Formula; Symmetry; Method; Remark; Result
GaTe (gallium telluride); R3m, No. 160; r2SCAN+SOC; The undoped crystal's own electrons and holes change the coefficient by 10 μV/K or more up to 10¹⁸ per cm³ at 600 K and up to 10¹⁹ at 900 K, and the second set's often at heavier doping and lower temperature too. Those values hang on the gap, and on giving electrons and holes the same relaxation time. r2SCAN usually makes a gap too narrow. HSE06 gives these bands a gap of 0.87 eV; "undoped conductivity over relaxation time (300 K) 4.8e-05 ×10¹⁸ per Ω m s; undoped conductivity over relaxation time (600 K) 0.025 ×10¹⁸ per Ω m s; undoped conductivity over relaxation time (900 K) 0.25 ×10¹⁸ per Ω m s"
RbInTe2; I4/mcm, No. 140; r2SCAN+SOC; -; "undoped conductivity over relaxation time (a, 600 K) 2.8e-05 ×10¹⁸ per Ω m s; undoped conductivity over relaxation time (a, 900 K) 0.0028 ×10¹⁸ per Ω m s; undoped conductivity over relaxation time (c, 600 K) 3.4e-05 ×10¹⁸ per Ω m s; undoped conductivity over relaxation time (c, 900 K) 0.0040 ×10¹⁸ per Ω m s"
In2Te2S; I4_1md, No. 109; r2SCAN+SOC; -; undoped conductivity over relaxation time (900 K) 0.0012 ×10¹⁸ per Ω m s
BiIn2Te4; P4/nnc; r2SCAN+SOC; The undoped crystal's own electrons and holes change the coefficient by 10 μV/K or more up to 10¹⁸ per cm³ at 900 K, and the second set's often at heavier doping and lower temperature too. Those values hang on the gap, and on giving electrons and holes the same relaxation time. r2SCAN usually makes a gap too narrow. HSE06 gives these bands a gap of 1.17 eV; "undoped conductivity over relaxation time (a, 600 K) 0.0016 ×10¹⁸ per Ω m s; undoped conductivity over relaxation time (a, 900 K) 0.046 ×10¹⁸ per Ω m s; undoped conductivity over relaxation time (c, 600 K) 0.00022 ×10¹⁸ per Ω m s; undoped conductivity over relaxation time (c, 900 K) 0.0074 ×10¹⁸ per Ω m s"
Ba2MgGa2P4; C2/m; r2SCAN+SOC; The undoped crystal's own electrons and holes change the coefficient by 10 μV/K or more up to 10¹⁹ per cm³ at 600 K and up to 10²⁰ at 900 K, and the second set's often at heavier doping and lower temperature too. Those values, of which some even have their sign reversed, hang on the gap, and on giving electrons and holes the same relaxation time. r2SCAN usually makes a gap too narrow. HSE06 gives these bands a gap of 0.91 eV; "undoped conductivity over relaxation time (third, 300 K) 5.6e-05 ×10¹⁸ per Ω m s; undoped conductivity over relaxation time (third, 600 K) 0.024 ×10¹⁸ per Ω m s; undoped conductivity over relaxation time (third, 900 K) 0.20 ×10¹⁸ per Ω m s"
LaAsTe; Pnma, No. 62; HSE06+SOC; -; "undoped conductivity over relaxation time (a, 300 K) 0.0015 ×10¹⁸ per Ω m s; undoped conductivity over relaxation time (a, 600 K) 0.15 ×10¹⁸ per Ω m s; undoped conductivity over relaxation time (a, 900 K) 0.80 ×10¹⁸ per Ω m s; undoped conductivity over relaxation time (b, 300 K) 0.0017 ×10¹⁸ per Ω m s; undoped conductivity over relaxation time (b, 600 K) 0.21 ×10¹⁸ per Ω m s; undoped conductivity over relaxation time (b, 900 K) 1.4 ×10¹⁸ per Ω m s"
HfZrTiPd4As4; Pm, No. 6; HSE06+SOC; -; "undoped conductivity over relaxation time (third, 300 K) 8.2 ×10¹⁸ per Ω m s; undoped conductivity over relaxation time (third, 600 K) 9.2 ×10¹⁸ per Ω m s; undoped conductivity over relaxation time (third, 900 K) 11 ×10¹⁸ per Ω m s"
hexagonal germanium selenide; -; r2SCAN+SOC; The undoped crystal's own electrons and holes change the coefficient by 10 μV/K or more up to 10¹⁹ per cm³ at 300 K, up to 10²⁰ at 600 K and up to 10²⁰ at 900 K, and the second set's often at heavier doping and lower temperature too. Those values, of which some even have their sign reversed, hang on the gap, and on giving electrons and holes the same relaxation time. r2SCAN usually makes a gap too narrow. HSE06 gives these bands a gap of 0.21 eV; "undoped conductivity over relaxation time (300 K) 0.58 ×10¹⁸ per Ω m s; undoped conductivity over relaxation time (600 K) 3.3 ×10¹⁸ per Ω m s; undoped conductivity over relaxation time (900 K) 7.4 ×10¹⁸ per Ω m s"